Calculated properties

compound  symmetry  case  functional  remark  result
LaMgAu2Al2  #164  -  DFT (r2SCAN)  -  field gradient Vzz (Au) 13.7 ×10²¹ V/m²; field gradient's asymmetry (Au) 0.00; quadrupole coupling size (Au) 182 MHz; highest NQR line (Au) 90.8 MHz
LuFe4Al8  I4/mmm  -  r2SCAN+SOC  -  orbital moments (spins along c, Lu) -0.019 μB; orbital moments (spins along c, Fe) 0.055 μB; orbital moments (spins along a, Lu) -0.016 μB; orbital moments (spins along a, Fe) 0.052 μB
Sr-åkermanite (Sr2MgSi2O7)  #113  -  DFT (r2SCAN)  signs depend on the cell's orientation  second-harmonic coefficient (d14) -0.01 pm/V
Nb9Mn4Ge  #140  -  DFT (r2SCAN)  -  energy above hull 8 meV/atom
Ta10Nb  #12  -  DFT (r2SCAN)  -  lowest plasmon 20.20 eV
LaAuSb  #194  197Au Mössbauer spectroscopy  r2SCAN+rVV10  -  quadrupole splitting (Au) -0.70 mm/s; field gradient Vzz (Au) -6.56 ×10²¹ V/m²; field gradient's asymmetry (Au) 0.00
Sb2(SO4)3  #14  interstitial Cu (Cu_i)  r2SCAN with HSE06 band edges  -  unpaired electrons (charge +3) 2
Ti2Cr3Fe  #166  -  r2SCAN+SOC  -  orbital moments (spins along [1 −1 0.18], Ti) -0.003 μB; orbital moments (spins along [1 −1 0.18], Cr) -0.009 μB; orbital moments (spins along [1 −1 0.18], Fe) 0.031 μB; orbital moments (spins along [−0.39 0.39 1], Ti) -0.007 μB; orbital moments (spins along [−0.39 0.39 1], Cr) -0.007 μB; orbital moments (spins along [−0.39 0.39 1], Fe) 0.029 μB
MnRh2Ir  #123  193Ir Mössbauer spectroscopy  DFT (r2SCAN)  -  quadrupole splitting (Ir) -0.60 mm/s; field gradient Vzz (Ir) -3.88 ×10²¹ V/m²; field gradient's asymmetry (Ir) 0.00
CaCoO(AsO4)  P212121  -  r2SCAN+U shifted to the HSE06 gap  -  refractive index at 589 nm (along a) 2.32; refractive index at 589 nm (along b) 1.91; refractive index at 589 nm (along c) 1.93
HfSn/AlGaSb2(110) Schottky junction  -  -  DFT (r2SCAN)  -  interface energy 0.66 J/m²
CrPd5Se  P4/mmm  -  r2SCAN+SOC  -  orbital moments (spins along c, Cr) 0.031 μB; orbital moments (spins along a, Cr) 0.024 μB
CaIrAl2  Cmcm  193Ir Mössbauer spectrum  DFT (r2SCAN)  -  quadrupole splitting (Ir) 2.50 mm/s; field gradient Vzz (Ir) 16.1 ×10²¹ V/m²; field gradient's asymmetry (Ir) 0.16
BaLa2PdO5  #127  K substitutional on Ba (K_Ba), optimal growth conditions for forming the defect  r2SCAN with HSE06 band edges  further charges may be stable  formation energy with Fermi level in mid gap -0.63 eV
Y3RhIr2Zn3  #189  -  DFT (r2SCAN)  -  field gradient Vzz (Ir) 21.1 ×10²¹ V/m²; field gradient's asymmetry (Ir) 0.00
Cr2Fe5  #139  -  r2SCAN+SOC  -  orbital moments (spins along c, Cr) -0.010 μB; orbital moments (spins along a, Cr) -0.012 μB
Cs2AgInCl6 double perovskite  Fm-3m  on the r2SCAN+rVV10 structure  G₀W₀@r2SCAN, plus r2SCAN's shift by spin-orbit coupling  -  calculated least direct gap 3.35 eV
RbAuF4  #140  -  DFT (r2SCAN)  -  quadrupole coupling size (Au) 212 MHz; highest NQR line (Au) 106 MHz
Ni4Ir3Zn  #12  -  r2SCAN+SOC  -  magnetic anisotropy constant 6.89 MJ/m³; magnetic anisotropy energy 1.1 meV per magnetic atom; magnetic anisotropy field 42 T; magnetic hardness parameter 7.18; bound on the energy product 33 kJ/m³
BaCuOsO5  #15  189Os Mössbauer spectroscopy  DFT (r2SCAN)  -  quadrupole coupling (Os) -6.62 mm/s; field gradient Vzz (Os) -9.30 ×10²¹ V/m²; field gradient's asymmetry (Os) 0.90
Sr4IrBi  #15  193Ir Mössbauer spectroscopy  DFT (r2SCAN)  -  quadrupole splitting (Ir) -3.19 mm/s; field gradient Vzz (Ir) -19.7 ×10²¹ V/m²; field gradient's asymmetry (Ir) 0.54
TiSn2O4  #135  Sn interstitial (Sn_i), optimal growth conditions for forming the defect  r2SCAN with HSE06 band edges  further charges may be stable  formation energy with Fermi level at valence band top (charge +4) -0.91 eV; formation energy with Fermi level at valence band top (charge +3) 0.05 eV; formation energy with Fermi level at valence band top (charge +2) 0.81 eV
Ag2HfTi2S6  #162  -  DFT (r2SCAN)  -  sizes of spin moments (with spin-orbit coupling, Ti) 0.62 μB
HfNi4  #123  -  r2SCAN+SOC  -  magnetic anisotropy constant 0.47 MJ/m³; magnetic anisotropy energy 0.35 meV per magnetic atom